Simulation summary

formula; system; theory; remark; result
amorphous ternary oxide containing indium and gallium in a mole ratio of 1 to 1; "In atom (bonded to 5 O; to 6 O without the defect; 3.68 Å from the defect) at interstitial H (charge -1; as H on metal; nearest metals Ga at 1.7 Å, In at 2.0 Å, Ga at 3.3 Å, In at 3.3 Å and In at 3.4 Å)"; DFT-r2SCAN; "such values missed their lab check, which had only other elements; a learned potential made the glass; usually not the lowest form at this charge"; "C_Q(¹¹⁵In) 251 MHz; EFG asymmetry parameter η 0.30"
In-Ga-Zn oxide (amorphous, 4:1:1 metal atomic ratio); "In atom (bonded to 5 O; 3.73 Å from the defect) at interstitial H (charge -1; as H on metal; nearest metals Zn at 1.6 Å, In at 1.8 Å, In at 3.0 Å, Ga at 3.2 Å and In at 3.2 Å)"; DFT-r2SCAN; "such values missed their lab check, which had only other elements; a learned potential made the glass; usually not the lowest form at this charge"; "C_Q(¹¹⁵In) 113 MHz; EFG asymmetry parameter η 0.76"
amorphous ternary oxide containing indium and zinc in a mole ratio of 1 to 1; In atom (bonded to 6 O at 2.05 to 2.26 Å), defect-free, quenched sample 4; r²SCAN with semicore states; "such values missed their lab check, which had only other elements; a learned potential made the glass"; C_Q(¹¹⁵In) -202 MHz
amorphous In-Ga-Zn oxide (In:Ga:Zn = 5:1:6); "In atom (bonded to 5 O; to 4 O without the defect; 3.18 Å from the defect) at an O vacancy (charge +2; the missing O was bonded to 1 In and 3 Zn; nearest metals Zn at 1.8 Å, Zn at 2.4 Å, Zn at 2.5 Å, Zn at 2.9 Å and In at 3.2 Å)"; DFT-r2SCAN; "such values missed their lab check, which had only other elements; a learned potential made the glass"; "C_Q(¹¹⁵In) -178 MHz; EFG asymmetry parameter η 0.22"
amorphous ternary oxide containing indium and zinc in a mole ratio of 2 to 1; "In atom (bonded to 5 O; 2.97 Å from the defect) at interstitial H (charge -1; as H on metal; nearest metals In at 1.9 Å, In at 1.9 Å, In at 3.0 Å, In at 3.1 Å and In at 3.4 Å)"; DFT-r2SCAN; "such values missed their lab check, which had only other elements; a learned potential made the glass; the structure isn't a minimum in HSE06; usually not the lowest form at this charge; the sign means little, as η is near 1"; "C_Q(¹¹⁵In) -142 MHz; EFG asymmetry parameter η 0.92"
amorphous In-Ga-Zn oxide (In:Ga:Zn = 4:2:3); "In atom (bonded to 5 O; 3.61 Å from the defect) at an O vacancy (charge +2; the missing O was bonded to 1 In, 1 Ga and 1 Zn; nearest metals Zn at 2.2 Å, In at 2.2 Å, Ga at 2.3 Å, Zn at 3.3 Å and In at 3.4 Å)"; HSE06 on r²SCAN geometries; "such values missed their lab check, which had only other elements; a learned potential made the glass"; C_Q(¹¹⁵In) 175 MHz
InGaZnO4 (amorphous, low density, 5.53 g/cm³); "In atom (bonded to 6 O; 3.96 Å from the defect) at an O vacancy (charge 0; the missing O was bonded to 2 In and 1 Ga; nearest metals Ga at 1.8 Å, In at 1.8 Å, In at 2.7 Å, Ga at 2.9 Å and Zn at 3.3 Å)"; LAK on r²SCAN geometries; "such values missed their lab check, which had only other elements; a learned potential made the glass"; C_Q(¹¹⁵In) 149 MHz
In-Ga-Zn oxide (amorphous, 2:2:1 metal atomic ratio); "In atom (neighbours O at 2.08, 2.18, 2.19 and 2.22 Å; H at 1.76 Å; nearest metal In at 3.30 Å; 1.76 Å from the defect) at interstitial H (charge -1; as H on metal; nearest metals In at 1.8 Å, In at 2.0 Å, Ga at 2.8 Å, In at 3.1 Å and Zn at 3.2 Å)"; DFT-r2SCAN; "such values missed their lab check, which had only other elements; a learned potential made the glass; usually not the lowest form at this charge; the sign means little, as η is near 1"; "C_Q(¹¹⁵In) 357 MHz; EFG asymmetry parameter η 0.94"
In-Ga-Zn oxide (amorphous, 2:1:3 metal atomic ratio); "In atom (bonded to 6 O; to 5 O without the defect; 3.81 Å from the defect) at an O vacancy holding one H (charge -1; as H on metal; the missing O was bonded to 1 In, 2 Ga and 1 Zn; nearest metals Ga at 1.3 Å, In at 1.7 Å, Zn at 2.7 Å, Ga at 3.1 Å and Zn at 3.3 Å)"; DFT-r2SCAN; "such values missed their lab check, which had only other elements; a learned potential made the glass; metals trap two of the electrons, and in HSE06 such forms are almost never as stable as charge +1"; "C_Q(¹¹⁵In) 171 MHz; EFG asymmetry parameter η 0.86"
amorphous ternary oxide containing indium and gallium in a mole ratio of 3 to 1; "In atom (neighbours O at 2.06, 2.26, 2.30, 2.37 and 2.40 Å; H at 1.73 Å; nearest metal Ga at 2.94 Å; 1.73 Å from the defect) at an O vacancy holding one H (charge +1; as H on metal; the missing O was bonded to 4 In; nearest metals In at 2.1 Å, In at 2.2 Å, In at 2.3 Å, In at 3.0 Å and Ga at 3.3 Å)"; DFT-r2SCAN; "such values missed their lab check, which had only other elements; a learned potential made the glass"; "C_Q(¹¹⁵In) -512 MHz; EFG asymmetry parameter η 0.30"
In-Ga-Zn oxide (amorphous, 1:2:1 metal atomic ratio); "In atom (neighbours O at 2.13, 2.14, 2.17, 2.22 and 2.24 Å; nearest metal Zn at 3.18 Å; 2.02 Å from the defect) at an O vacancy (charge +2; the missing O was bonded to 2 In and 1 Ga; nearest metals Ga at 2.0 Å, In at 2.0 Å, In at 2.9 Å, In at 3.4 Å and Ga at 3.5 Å)"; HSE06 on r²SCAN geometries; "such values missed their lab check, which had only other elements; a learned potential made the glass; includes a lasting rearrangement of the glass"; "C_Q(¹¹⁵In) -167 MHz; EFG asymmetry parameter η 0.72"
In2O3 in the amorphous state; In atom (bonded to 5 O at 2.05 to 2.20 Å), defect-free, quenched sample 4; DFT-r2SCAN; "such values missed their lab check, which had only other elements; a learned potential made the glass"; "C_Q(¹¹⁵In) -213 MHz; EFG asymmetry parameter η 0.61"
In-Ga-Zn oxide (amorphous, 3:1:2 metal atomic ratio); "In atom (bonded to 6 O; 2.77 Å from the defect) at interstitial H (charge -1; as a hydroxyl; nearest metals In at 2.3 Å, In at 2.4 Å, In at 2.4 Å, In at 2.8 Å and In at 2.9 Å)"; DFT-r2SCAN; "such values missed their lab check, which had only other elements; a learned potential made the glass; it may ionize in a larger cell; metals trap two of the electrons, and in HSE06 such forms are almost never as stable as charge +1"; "C_Q(¹¹⁵In) -166 MHz; EFG asymmetry parameter η 0.86"
amorphous ternary oxide containing indium and gallium in a mole ratio of 2 to 1; "In atom (bonded to 5 O and 1 H; to 6 O without the defect; 2.02 Å from the defect) at an O vacancy holding one H (charge -1; as H on metal; the missing O was bonded to 2 In and 1 Ga; nearest metals In at 1.8 Å, In at 2.2 Å, Ga at 2.9 Å, Ga at 3.2 Å and Ga at 3.2 Å)"; HSE06 on r²SCAN geometries; "such values missed their lab check, which had only other elements; a learned potential made the glass; it may ionize in a larger cell; metals trap two of the electrons, and in HSE06 such forms are almost never as stable as charge +1"; C_Q(¹¹⁵In) -245 MHz
In-Ga-Zn oxide (amorphous, 3:1:1 metal atomic ratio); In atom (bonded to 6 O at 2.12 to 2.35 Å), defect-free, quenched sample 1; HSE06 on r²SCAN geometries; "such values missed their lab check, which had only other elements; a learned potential made the glass"; C_Q(¹¹⁵In) -126 MHz
amorphous ternary oxide containing indium and zinc in a mole ratio of 1 to 3; "In atom (bonded to 6 O; 3.48 Å from the defect) at an O vacancy holding two H (charge 0; as two H on metals; the missing O was bonded to 2 In and 2 Zn; nearest metals Zn at 1.9 Å, Zn at 2.3 Å, In at 2.4 Å, In at 2.6 Å and Zn at 2.7 Å)"; HSE06 on r²SCAN geometries; "such values missed their lab check, which had only other elements; a learned potential made the glass; includes a lasting rearrangement of the glass; the sign means little, as η is near 1"; C_Q(¹¹⁵In) -167 MHz
In-Ga-Zn oxide (amorphous, 1:1:2 metal atomic ratio); "In atom (with a share of the trapped electrons; neighbours O at 2.13, 2.18, 2.22 and 2.25 Å; nearest metal Ga at 2.86 Å; 1.76 Å from the defect) at an O vacancy (charge 0; the missing O was bonded to 1 In, 1 Ga and 1 Zn; nearest metals Ga at 1.4 Å, In at 1.8 Å, Zn at 2.4 Å, Zn at 3.2 Å and Zn at 3.3 Å)"; DFT-r2SCAN; "such values missed their lab check, which had only other elements; a learned potential made the glass"; "C_Q(¹¹⁵In) 333 MHz; EFG asymmetry parameter η 0.22"
In-Ga-Zn oxide (amorphous, 2:1:1 metal atomic ratio); "In atom (neighbours O at 2.10, 2.11, 2.20 and 2.22 Å; H at 1.80 Å; nearest metal In at 3.28 Å; 1.8 Å from the defect) at an O vacancy holding one H (charge +1; as H on metal; the missing O was bonded to 3 In and 1 Zn; nearest metals In at 1.9 Å, In at 2.5 Å, Zn at 2.6 Å, In at 2.7 Å and In at 3.3 Å)"; LAK on r²SCAN geometries; "such values missed their lab check, which had only other elements; a learned potential made the glass; includes a lasting rearrangement of the glass"; "C_Q(¹¹⁵In) -240 MHz; EFG asymmetry parameter η 0.31"
amorphous In-Zn oxide (In:Zn = 5:1); In atom (bonded to 5 O at 1.99 to 2.28 Å), defect-free, quenched sample 1; LAK on r²SCAN geometries; "such values missed their lab check, which had only other elements; a learned potential made the glass; the sign means little, as η is near 1"; C_Q(¹¹⁵In) 286 MHz